DFT results

| Compound | Space group | Case | Theory | Remark | Result | observed |
|---|---|---|---|---|---|---|
| Hf$_{2}$TiNiSi$_{4}$ | Pm | - | PET-OMat-S (machine-learned potential) | - | volume 16 Å³/atom | - |
| CaCu5-type YCu$_{5}$ | - | using the CaCu$_{5}$ cell parameters | DFT (PBEsol) | - | mean distance to the nearest neighbour 2.538 Å; mean distance from the Y site to its 18 nearest neighbours 3.107 Å | - |
| TaWCo6 | P4/mmm | -2.4% uniaxial strain along [110] | DFT (PBEsol) | - | density of states within about 0.2 eV of the Fermi level 0.973 states/eV per atom; largest spin moment on one atom 0.000 μB | - |
| TiO2 | P42/nmc | - | DFT (LDA) | without LO-TO splitting | highest zone-center phonon frequency 701 cm-1 | TiO2 (rutile, P42/mnm): highest zone-centre phonon = 24.78 THz (B2g mode, Raman scattering) |